When Mg6Pd2AlGa (Pmm2) is calculated with HSE06 (remark: doubtful: it includes the strain energy of another functional's geometry), the formation energy is -0.42 eV/atom.

When a neutral F vacancy (site 2 of 2) in Ba2AgCuTe2F2 (P-4m2) (32-atom cell, from the pure elements) is calculated with PBEsol, the formation energy is 6.09 eV.

We ran HSE12 on the Al_Pt[0] defect (next to 6 Al and 2 Cu) in Pt2CuAl3 intermetallic (P-4m2, No. 115) (24-atom cell) and found that its density of states within about 0.4 eV of the Fermi level is 0.324 states/eV per atom.

When the (010) surface of HfTi2SiO8 (Cmm2) (9.7 Å film) is calculated with r2SCAN+D3(BJ), the surface energy is 1.35 J/m2.

We ran r2SCAN on the Vac_Ba[0] defect (site 1 of 3) in Ba2Rh intermetallic (P-3m1, No. 164) (36-atom cell) and found that its mean outward shift of the defect site's first shell of neighbours is 0.363 Å and its largest shift of a host atom is 0.528 Å.

When the Vac_Nb[0] defect (next to 4 Nb and 4 W) in Nb5W intermetallic (Cmmm, No. 65) (24-atom cell) is calculated with r2SCAN, the mean outward shift of the defect site's first shell of neighbours is -0.082 Å and the largest shift of a host atom is 0.141 Å.

When the (110) face of Ta5W4Pd intermetallic (P4/mmm, No. 123) (9.1 Å film) is calculated with PET-MAD-S 1.6 (machine-learned potential), the surface energy is 2.85 J/m2.

We ran PBEsol on the (11-20) face of ordered HfSb0.5As0.25P0.25 (P-3m1, No. 164) (9.5 Å film) and found that its density of states within about 0.2 eV of the Fermi level is 0.461 states/eV per atom.

When the Vac_Ni[0] defect in nickel hafnium germanide (Ni2HfGe2) (I4/mmm, No. 139) (25-atom cell, from the pure elements) is calculated with AM05 (remark: doubtful: it includes the strain energy of another functional's geometry), the formation energy is 0.47 eV.

We ran rev-vdW-DF2 on the Vac_Te[0] defect (site 4 of 5) in Cd6SeTe5 (P1, No. 1) (24-atom cell) and found that its computed widest gap near the Fermi level is 0.753 eV and its computed gap between filled and empty levels is 0.753 eV.

We ran PBEsol on the Ta_Zr[0] defect (site 1 of 2) in a sheet of zirconium tantalum tin selenide (Zr2TaSnSe8) (36-atom cell, from the pure elements) and found that its formation energy is 1.60 eV.

When the Vac_P[0] defect (site 4 of 6) in In6AlP6Sb (R3m, No. 160) (42-atom cell, from the pure elements) is calculated with r2SCAN (remark: doubtful), the formation energy is 3.11 eV.

We ran HSE12s on the Vac_Ca[0] defect in Ca2AuGa intermetallic (P4/mmm, No. 123) (32-atom cell) and found that its density of states within about 0.4 eV of the Fermi level is 0.469 states/eV per atom.

When YSc8 intermetallic (I4/mmm, No. 139) is calculated with LDA, the density of states within about 0.2 eV of the Fermi level is 1.988 states/eV per atom.

When the Vac_K[0] defect (8-fold site) in potassium lead fluoride (K4PbF6) (R-3c, No. 167) (44-atom cell, from the pure elements) is calculated with LDA (remark: doubtful: it includes the strain energy of another functional's geometry), the formation energy is 4.16 eV.

We ran LDA on the (11-20) face of ordered Ga0.25Al0.75As0.75Sb0.25 (P3m1, No. 156) (4.1 Å film) and found that its electron affinity is 3.79 eV.